* initially bare amorphous HfO2, then modified (O replaced by 2 F: 10.0 per nm²), recoil ejection of HfF from the surface, kick along the outward normal to the group HfF as a whole with ligands that it shared with its neighbours, which has 3 Hf-O, 2 Hf-F and 1 F-Hf bonds to the surface and whose Hf lies 3.39 Å below the highest atom, 1.19 nm² cell at 0 K, one trajectory after a recoil of 18.36 eV, the departing fragment being the kicked atoms with any ligands that hung on them, less any that have broken away: r2SCAN molecular dynamics (remark: may be off, as the trajectory didn't conserve energy well; a learned potential made the glass) force pulling the departing fragment back at t = 13.82 fs 6.58 eV/Å, force pulling the departing fragment back at t = 25.42 fs 7.70 eV/Å, force pulling the departing fragment back at t = 41.31 fs 6.58 eV/Å, force pulling the departing fragment back at t = 60.59 fs 2.59 eV/Å, force pulling the departing fragment back at t = 80.94 fs 2.53 eV/Å, force pulling the departing fragment back at t = 102.47 fs 3.88 eV/Å
* bare WC(0001), ending in W, ordered monolayer of the amine C4H11N (R-NH2 → RNH2*, R = butyl), 5.47 molecules per nm², 2 per cell: r2SCAN+rVV10 on rev-vdW-DF2 geometries (remark: not checked against measurements) monolayer formation energy per molecule from the uncoated substrate and the vapor (negative values favorable) -1.32 eV, bare-substrate work function 5.15 eV
* substitutional Rh at a top-layer Si site of the Si-terminated IrSi(011) surface, axis convention b < a < c: r2SCAN+rVV10 on rescaled rev-vdW-DF2 geometries (remark: the same calculation in rev-vdW-DF2 missed its lab check on pure metals; reference state: a whole plane shifted sideways, so it may depend on the slab's size) energy of the impurity at this site relative to the same kind of site 4.5 Å deep (negative means more stable here) -0.85 eV
* amorphous phase of In-Ga-Zn-O with 2:3:1 cation stoichiometry, O atom (neighbours Ga at 1.87 Å (which has 4 O), In at 2.25 Å (5 O), In at 2.25 Å (5 O), In at 2.41 Å (6 O)), sample 5, generated by quenching, no defect introduced, smeared by 1 eV, energy axis anchored to the peak position measured for ZnO: r2SCAN with a full core hole (remark: such values missed their lab check; a learned potential made the glass) O K-edge absorption onset at a cross section of 0.25 Mb 531.78 eV, normalized first moment of the O K-edge XAS spectrum over 528–548 eV 538.42 eV, position of the 1st of 4 absorption peaks at the O K edge 533.1 eV, O K-edge photoabsorption peak location (no. 2 of 4) 536.1 eV, O K-edge photoabsorption peak location (no. 3 of 4) 540.7 eV, O K-edge NEXAFS peak position (4th of 4) 544.0 eV
* gaseous SbH2(OMe), name: dihydrido(methoxo)antimony: G0W0@ωB97X-D3(BJ)//ωB97X-D3(BJ) (remark: not checked against measurements) IE of occupied level 2, numbered from the top with degenerate levels merged 10.4 eV, IE of occupied level 3, numbered from the top with degenerate levels merged 11.2 eV, IE of occupied level 4, numbered from the top with degenerate levels merged 12.4 eV, IE of occupied level 5, numbered from the top with degenerate levels merged 15.0 eV, IE of occupied level 6, numbered from the top with degenerate levels merged 15.4 eV, IE of occupied level 7, numbered from the top with degenerate levels merged 18.6 eV
* Ta(110) with 0.8 Cl per nm² on its terrace, etch step *TaOCl2 + *Cl → TaOCl3(g) (the Ta is an adatom, and takes Cl from the terrace), 1.23 nm² cell: rev-vdW-DF2//r2SCAN+rVV10 (remark: not checked against measurements; a higher saddle may lie on the way) forward activation energy 0.62 eV, energy barrier of the back reaction from the adsorbed products 0.09 eV, overall activation barrier including product desorption (maximum energy increase from any state to a subsequent one) 4.57 eV
* OC(O)CHCO adsorbate on Rh(100): rev-vdW-DF2 shortest O–Rh bond length between adsorbate and surface 2.08 Å, shortest C–Rh bond length between adsorbate and surface 2.01 Å, longest intra-adsorbate O-C bond length 1.35 Å, largest C-C bond length inside the adsorbate 1.46 Å, d(C–H) in the adsorbate 1.09 Å
* amorphous InGaZnO4 (cooled at 270 K/ps), H atom (of a hydroxyl; nearest O at 0.984 and 2.70 Å; its O has Zn at 2.04 Å (which has 5 O), Zn at 2.06 Å (4 O), In at 2.21 Å (5 O); H at 1.61 Å) at two interstitial H from a split H2 (charge 0; as one H on metal and a hydroxyl; the metals nearest to either H are Zn at 1.7 Å, In at 2.1 Å, Zn at 2.5 Å, Zn at 2.5 Å and In at 2.7 Å): HSE06 on r2SCAN geometries (remark: such values missed their lab check, which had only other elements; a learned potential made the glass) ²H NMR quadrupolar coupling parameter C_Q 0.245 MHz, η (EFG) 0.04
* Si(111) surface terminated by one H per top-layer Si, after replacement of 5.2 per nm² of the H by Br, one impact of a neutral 25 eV Ar atom, perpendicular incidence, path 0.73 Å from Br lying 2.2 Å above the top and 0.72 Å from Si lying at the top itself, slab temperature 0 K, at the time of largest force on the projectile: RPBE on r2SCAN geometries (remark: not checked against measurements; one trajectory, not a mean) P.E. w.r.t. the resting slab and a non-interacting projectile 14.94 eV
* amorphous Ga-Zn oxide (Ga:Zn = 1:2), O atom (neighbours Ga at 1.87 Å (which has 4 O), Ga at 1.91 Å (4 O), Zn at 2.00 Å (4 O), Zn at 2.38 Å (5 O)), defect-free, quenched sample 2, 1 eV broadening, energy scale calibrated to ZnO's measured peak: r2SCAN with half a core hole (remark: not checked against measurements; a learned potential made the glass) cross section at the 1st of 3 maxima in the O K-edge NEXAFS spectrum 1.20 Mb, O K-edge absorption cross section at the 2nd of 3 peaks 1.25 Mb, absolute height of the 3rd of 3 oxygen K-edge absorption peaks 0.84 Mb
* interstitial O in a non-crystalline In-Ga-Zn mixed oxide (In:Ga:Zn = 1:1:4 by moles of metal), charge 0, as a peroxide ion, with O bonded to Zn at 2.00 Å, In at 2.20 Å, and O bonded to Zn at 1.97 Å, Zn at 1.99 Å: DFT-r2SCAN (remark: a learned potential made the glass) O–O bond distance 1.496 Å, highest harmonic LVM wavenumber of the defect in a rigid host 857 1/cm, Bader charge averaged over those O atoms -0.71 e
* amorphous-phase Ga2O3, O atom (neighbours Ga at 1.83 Å (which has 5 O), Ga at 1.92 Å (5 O), Ga at 1.93 Å (5 O); 2.35 Å from the defect) at interstitial H (charge -1; as H on metal; nearest metals Ga at 1.6 Å, Ga at 2.0 Å, Ga at 2.7 Å, Ga at 2.9 Å and Ga at 2.9 Å): DFT-r2SCAN (remark: not checked against measurements; a learned potential made the glass; usually not the lowest form at this charge; without the cell's charged background, about 0.2 eV higher per unit of positive charge; with the core hole its sign may differ) initial-state O 1s core-level shift (CLS) from the mean O binding energy in the defect-free film -0.68 eV, initial-state O 1s core-level shift (CLS) from the same atom's binding energy in the pristine structure -0.81 eV
* clean α-Al2O3(0001), surface Al atom (bonded to 3 O, and to F of the adsorbate; 0.3 Å above the adsorbate-free surface's top heavy atom; one of 3 alike) beside the adsorbed product of the step WF5* → WF4* + F* (earlier: WF6 dissociates at its bond to F), adsorption density 0.73 nm⁻²: r2SCAN ΔSCF on r2SCAN+rVV10 geometries (remark: its lab check passed, but had no case like this; the product may have lower forms) binding energy offset of the aluminum 2p3/2 photoemission peak from the substrate's own peak 0.74 eV, initial-state term of ΔEB(Al 2p3/2) relative to the substrate line 0.28 eV, final-state relaxation term in BE(Al 2p3/2) − BE(substrate Al 2p3/2) 0.46 eV
* α-quartz SiO2(0001) with 9.7 geminal silanols per nm², N atom (in C6H20AlN3; bonded to H, 2 C and Al; donating an H bond to O; N-C 1.48 Å, N-Al 1.99 Å) of reacted Al(NMe2)3 (turned into C6H20AlN3 (with H2 from the slab, on O)), coverage 0.70 per nm²: r2SCAN+rVV10 (remark: other products may be lower) d_N-H 1.05 Å, donated H-bond length (H···O) 1.73 Å, height above the topmost non-hydrogen atom of the adsorbate-free surface 2.3 Å
* the reaction CN* → C* + N* on Al/Co-terminated CoAl(110) precovered with 6.6 Al(CH3) per nm², 0.91 nm² cell: r2SCAN+rVV10//rev-vdW-DF2 (remark: not checked against measurements; the program warned about an electronic state; the slab's lower magnetic state isn't used) reaction energy with each species adsorbed separately 0.63 eV
* hexagonal lanthanum sesquioxide in P-3m1, (v_O–Ge_La) defect complex, charge -1, on the O site with 4 La at 2.37 to 2.45 Å, atom: Ge with 2 O at 1.98 to 2.08 Å, part of the defect: r2SCAN ΔSCF (remark: such values missed their lab check) ΔEB(Ge 2p) relative to Ge_La (q = +1) -2.53 eV, initial-state contribution to the Ge 2p core-level shift relative to substitutional Ge on the La site in charge state +1 -1.67 eV, Ge 2p XPS shift due to final-state effects (referenced to germanium substituting for lanthanum in the +1 charge state) -0.86 eV